First-principles data

a CuInP2S6-type monolayer of CuSbP2S6, in a form with the mobile ion in the middle plane, moved towards the other metal, on the polar form's lattice | r2SCAN+rVV10 (remark: not checked against measurements) | energy relative to the polar form: 155.30 meV per 10-atom cell
a CuInP2S6-type monolayer of AgLaP2Se6, lowest form kept from a search in a 2×1 cell, on the polar form's lattice, space group P1 | r2SCAN+rVV10 (remark: not checked against measurements; only roughly relaxed, and may have returned to the polar or another known form) | energy relative to the polar form: -72 meV per 10-atom cell | magnitude of the electrostatic potential step across it: 0.13 V | thickness between its outer atomic planes: 4.17 Å
a CuInP2S6-type monolayer of CuAlP2S6, in a form with no polar shift, on its own relaxed lattice | LDA (remark: not checked against measurements) | energy relative to the polar form: 92.81 meV per 10-atom cell